Calculated properties

At the LDA (VWN) level, InPbTe [R-3m] shows a theoretical band-gap energy of 0.00 eV. According to PBEsol, ScInAlN3 [P3m1] has a ΔEf of -0.98 eV atom⁻¹. According to PBEsol, As2 Th1 [P4/nmm] has an elastic stiffness coefficient c33 of 132.2 GPa, an elastic stiffness coefficient c44 of 33.03 GPa, a ν (Hill average) of 0.303, an aggregate compressional wave velocity VP of 4.215 km/s, a vt (polycrystal) of 2.239 km/s and an elastic Debye temperature θD of 260.8 K. At the r2SCAN level, Ge2 Sb2 Se5 [Cm] shows a mean atomic volume of 26.7 Å^3/atom. At the PBE level, Lu2 O6 Sc1 Ti1 [I4/m] shows a net magnetic moment μ of 0.08 μB per atom. According to PET-OMat-S (machine-learned potential), C1 Li6 Se1 [P-6m2] has a K0 of 36 GPa. According to LDA, Sb2 Se2 Te1 [R-3m] (remark: doubtful: it includes the strain energy of another functional's geometry) has a ΔEf of -0.14 eV atom⁻¹. According to MACE-MPA-0 (machine-learned potential), Mg2ZrO4 [Fd-3m] (remark: without LO-TO splitting) has a highest-frequency Γ mode without LO–TO splitting of 689 cm^-1.